Simulation summary

r2SCAN+rVV10 predicts that orthorhombic TaO₅N in Cmce, No. 64 has a net moment of 0.00 μB/atom.
r2SCAN+rVV10 gives HgCdSe2 in Pna21 a net moment of 0.00 μB/atom.
r2SCAN+rVV10 predicts that La2MgSnTe6 in P63/mmc has a net moment of 0.00 μB/atom.
r2SCAN meta-GGA predicts that K2NiF4-type calcium orthogermanate has a net moment of 0.00 μB/atom.
r2SCAN meta-GGA predicts that orthorhombic Fe₄Ge₃ in Cmcm, No. 63 (remark: the magnetic order is undecided) has a net moment of 0.00 μB/atom.
r2SCAN meta-GGA predicts that Ba3Mg2In3 in Cmcm (remark: the magnetic order is undecided) has a net moment of 0.08 μB/atom.
r2SCAN meta-GGA gives orthorhombic SnCr₆Ca in Cmcm, No. 63 a net moment of 0.00 μB/atom.
r2SCAN meta-GGA gives orthorhombic Fe₂MgY in Pmma, No. 51 (remark: the magnetic order is undecided) a net moment of 1.24 μB/atom.
r2SCAN meta-GGA predicts that HfTi2Fe2Rh3Sn3 in Imm2 has a net moment of 0.00 μB/atom.
r2SCAN meta-GGA gives trigonal Pb₂HgLi in P3̄m1, No. 164 a net moment of 0.00 μB/atom.
r2SCAN+rVV10 predicts that rhombohedral Pt₂Y₂Te₅ in R3̄m, No. 166 has a net moment of 0.00 μB/atom.
r2SCAN+U+rVV10 predicts that Cu9Si12CO32F6 in P-1 (remark: the magnetic order is undecided) has a net moment of 0.15 μB/atom.
HSE06 hybrid DFT predicts that monoclinic MoSc₂O₅ in C2/m, No. 12 has a net moment of 0.00 μB/atom.
r2SCAN+rVV10 gives monoclinic GeTeS in P2₁/c, No. 14 a net moment of 0.00 μB/atom.
vdW-DF-cx predicts that PdS2O7 in P-4n2 has a net moment of 0.00 μB/atom.
r2SCAN+U+rVV10 predicts that FeSb3O6 in R3c has a net moment of 0.00 μB/atom.